Simulation summary

| Compound | System | Method | Remark | Result |
|---|---|---|---|---|
| bond-breaking step CHC* → C2* + H* on oxygen-precovered molybdenum (110), 14.3 O nm⁻² | supercell area of 1.12 nm² | harmonic transition-state theory on r2SCAN+rVV10//rev-vdW-DF2 | the same calculation in rev-vdW-DF2 missed its lab check on clean surfaces' barriers; the surface itself rearranges; the layer rearranges into a higher form than its reference, and a lower one may exist; the search may have missed a lower arrangement of the layer; no saddle, and the path may rise further | log10 of the forward rate constant in s⁻¹ (200 °C) -10.0; log10 of the forward rate constant in s⁻¹ (300 °C) -6.0; log10 of the forward rate constant in s⁻¹ (400 °C) -3.2 |
| dissociation of adsorbed CCO into adsorbed C2 and O on Ru(10-15) | - | harmonic transition-state theory on RPBE//rev-vdW-DF2 | - | log10 of the forward rate constant in s⁻¹ (200 °C) 1.1; log10 of the forward rate constant in s⁻¹ (300 °C) 3.2; log10 of the forward rate constant in s⁻¹ (400 °C) 4.7; log10 of the backward rate constant in s⁻¹ (300 °C, per site at unit coverages) -4.7 |
| elementary step HCl_ad → Cl_ad + H_ad on the Rh(111) surface in the presence of 7.9 coadsorbed CO per nm² | supercell area of 1.01 nm² | harmonic transition-state theory on rev-vdW-DF2 | this method missed its lab check on clean surfaces' barriers | log10 of the forward rate constant in s⁻¹ (200 °C) 12.0; log10 of the forward rate constant in s⁻¹ (300 °C) 12.2; log10 of the forward rate constant in s⁻¹ (400 °C) 12.3; log10 of the backward rate constant in s⁻¹ (300 °C, per site at unit coverages) 5.9 |
| splitting of the cyclic adsorbate CH2CHCHCHCHCH into adsorbed C6H6 and one hydrogen adatom on the (111) face of iridium | - | harmonic transition-state theory on r2SCAN+rVV10//rev-vdW-DF2 | the same calculation in rev-vdW-DF2 missed its lab check on barriers | log10 of the forward rate constant in s⁻¹ (200 °C) 9.6; log10 of the forward rate constant in s⁻¹ (300 °C) 10.2; log10 of the forward rate constant in s⁻¹ (400 °C) 10.6; log10 of the backward rate constant in s⁻¹ (300 °C, per site at unit coverages) 4.6 |
| CH2CH* + O* -> C2H2* + OH* on Ni (111) | - | harmonic transition-state theory on RPBE//rev-vdW-DF2 | - | log10 of the forward rate constant in s⁻¹ (200 °C, per site at unit coverages) 2.9; log10 of the forward rate constant in s⁻¹ (300 °C, per site at unit coverages) 4.7; log10 of the forward rate constant in s⁻¹ (400 °C, per site at unit coverages) 6.0; log10 of the backward rate constant in s⁻¹ (300 °C, per site at unit coverages) 1.5 |